compound; space group; case; theory; remark; result
rhombohedral NaSbS3; R3c, #161; -; SevenNet-0+D3(BJ) (machine-learned potential); -; frequency of the lowest Γ-point optical mode (negative values denote imaginary frequencies) 62.23 cm⁻¹
monoclinic Ta2Pt2S5Se3; Pm, #6; -; PBE+D3(BJ); -; avg. NN distance at the Pt site (6 neighbors) 2.491 Å
rhombohedral antimony; R-3m, #166; uniaxial strain ε = +0.5% along [11-20]; GGA-PBEsol; -; "energy relative to the unstrained structure 0.087 meV per atom; axial stress under uniaxial loading (tensile positive) 0.294 GPa"
tetragonal AgZn; P4/mmm, #123; -; GGA-PBE; doubtful: the k-mesh, or the interpolation on it, may be too coarse; "a 3.159 Å; cell length c 3.236 Å"
rhombohedral Mg5Hg3S4Se4; R3m, #160; (0001) biaxial strain, ε = +3%; WC; -; calculated bandgap 0.24 eV
antimony sulfide; -; 2D sheet; SCAN; -; calculated min. direct gap 1.192 eV
cubic Sc3TiN4; Pm-3m, #221; -; GGA-PBE; doubtful; electronic DOS in a window of about ±0.2 eV centered on the Fermi energy 0.160 states/eV per atom
monoclinic Cd4SSeTe2; Pm, #6; (001) biaxial strain, ε = -1.5%; GGA-PBEsol; without LO-TO splitting; highest optical phonon frequency at Γ 264 cm⁻¹
rhombohedral Al2CS; R3m, #160; (0001) biaxial strain, ε = -3%; GGA-PBE; -; (0001) out-of-plane strain 1.241 %
orthorhombic Ca3PbF8; Cmmm, #65; (001) biaxial strain, ε = -3%; GGA-PBEsol; -; V/N 13.9 Å^3/atom
monoclinic GeCSi6; Cm, #8; (100)-plane biaxial strain: -3.6%, cell clamped out of plane; GGA-PBEsol; -; "electronic DOS in a window of about ±0.2 eV centered on the Fermi energy 0.144 states/eV per atom; energy relative to the unstrained structure 36.89 meV per atom; ⟨σ∥⟩ (tension positive) -9.505 GPa"
orthorhombic EuPrAg5Si; Cmcm, #63; -; PBE+U; -; formation energy -0.25 eV/atom
trigonal PbSi2C3; P3m1, #156; -; PET-OMat-S (machine-learned potential); -; frequency of the lowest Γ-point optical mode (negative values denote imaginary frequencies) 102.6 cm⁻¹
orthorhombic WPO5; Pnma, #62; (001) biaxial strain, ε = -0.5%; GGA-PBEsol; -; "energy relative to the unstrained structure 0.559 meV per atom; ⟨σ∥⟩ (tension positive) -1.040 GPa"
tetragonal Pb3Zr2SnO9; P4/mmm, #123; under 4 GPa; MS2; -; calculated bandgap 2.53 eV
orthorhombic Fe2CoNi; Pmmm, #47; uniaxial strain ε = -0.5% along [010]; GGA-PBEsol; -; "a 2.494 Å; length of lattice vector b 3.480 Å; cell length c 5.019 Å; ρ 8.744 g/cm^3; avg. NN distance rNN 2.480 Å; distance from cobalt to the closest atom in its first coordination shell 2.479 Å"
orthorhombic sodium oxide; Pnma, #62; uniaxial strain ε = +3% along [100]; PBE+D3(BJ); doubtful; directionally averaged hole effective mass (harmonic mean) 1.102 m_e
TaNbRu5Co; Immm; -3% uniaxial strain along [100]; GGA-PBE; -; "electronic DOS in a window of about ±0.2 eV centered on the Fermi energy 1.117 states/eV per atom; energy relative to the unstrained structure 14.36 meV per atom; axial stress under uniaxial loading (tensile positive) -10.86 GPa"
delta-WN; P-6m2; on the lattice of WC; GGA-PBE; -; "electronic DOS in a window of about ±0.2 eV centered on the Fermi energy 0.512 states/eV per atom; average Fermi velocity 6.912 10⁵ m/s"
trigonal AgHgClBr; P3m1, #156; -; GGA-PBE; doubtful: it includes the strain energy of another functional's geometry; formation energy -0.36 eV/atom
full-Heusler Co2MnSb; -; -; rSCAN; -; "average Fermi velocity 8.002 10⁵ m/s; maximum atom-resolved spin moment 3.659 μB"
rhombohedral InGa2P3; R3, #146; under 1.5 GPa; GGA-PBEsol; -; V/N 21.7 Å^3/atom
cubic Li3Cd; Fm-3m, #225; -; GGA-PBEsol; -; "a 6.565 Å; ρ 3.127 g/cm^3; avg. NN distance rNN 2.843 Å; distance from lithium to the closest atom in its first coordination shell 2.843 Å; maximum first-shell Li–neighbour separation r_max 2.843 Å"
monoclinic lutetium pyrosilicate; C2/m, #12; -; mBJ; -; electron effective mass 0.51 m_e